{"formula": "PbHg5S2Te4", "sg": "#156", "xc": "MACE-MPA-0 (machine-learned potential)", "V/N [Å³/atom]": 35.2}
{"formula": "CdSn2I6", "sg": "C2/m", "xc": "rVV10", "lattice parameter a [Å]": 15.92, "unit cell dimension b [Å]": 4.448, "length of lattice vector c [Å]": 10.39, "ρ [g/cc]": 5.141, "avg. NN distance r_NN [Å]": 3.137, "β (conventional cell) [°]": 102.5}
{"formula": "TaMoPd10", "sg": "C2/m", "xc": "PET-OMat-S (machine-learned potential)", "ΔE_f [eV/atom]": -0.26}
{"formula": "AgTeF6", "sg": "#225", "case": "+0.8% biaxial strain in the (111) plane", "xc": "PET-MAD-S 1.6 (machine-learned potential)", "frequency of the lowest Γ-point optical mode (negative values denote imaginary frequencies) [cm-1]": 35.07}
{"formula": "ordered Mg0.5Cd0.5S0.5Se0.5", "sg": "#160", "case": "-2.25% biaxial strain in the (0001) plane", "xc": "PET-OMAD-S (machine-learned potential)", "V/N [Å³/atom]": 24.7}
{"formula": "HfTiPd4Al2", "sg": "P-6m2", "xc": "PBEsol", "frequency of the lowest Γ-point optical mode (negative values denote imaginary frequencies) [cm-1]": 75.19, "phonon-limited basal-plane resistivity at 300 K [μΩ cm]": 24.48, "phonon resistivity ρ_ph parallel to c at T = 300 K [μΩ cm]": 42.64, "λ_ep": 0.447, "electron mean free path (EMFP) at 300 K [nm]": 4.673}
{"formula": "ScTiSnN", "sg": "#164", "xc": "PET-OMAD-S (machine-learned potential)", "ΔE_f [eV/atom]": -1.34}
{"formula": "Cu3Au-type Au3Li", "xc": "PBEsol", "DOS within ~0.2 eV of E_F [states/eV per atom]": 0.310, "mean Fermi velocity ⟨v_F⟩ [10⁵ m/s]": 7.318, "polarization-averaged intraband plasma energy [eV]": 6.120, "ρ × λ (directional average) [10⁻¹⁶ Ω m²]": 13.05}
{"formula": "BiIn2SbTe6", "sg": "#8", "case": "+4.5% shear strain between [100] and [010]", "xc": "HSE06+D3(BJ)", "E(ε) − E(0) [meV atom⁻¹]": 2.805, "shear stress σ_s [GPa]": 0.646}
{"formula": "PbSb2O6-type CaSb2O6", "sg": "#162", "xc": "PBEsol", "directionally averaged hole effective mass (harmonic mean) [m_e]": 3.247}
{"formula": "Sn2Pb3Si3", "sg": "#35", "case": "-1% biaxial strain in the (001) plane", "xc": "PBEsol", "remark": "without LO-TO splitting", "highest-frequency Γ mode without LO–TO splitting [cm-1]": 376}
{"formula": "Mg2AuCu3", "sg": "#166", "xc": "HSE06", "V/N [Å³/atom]": 15.7}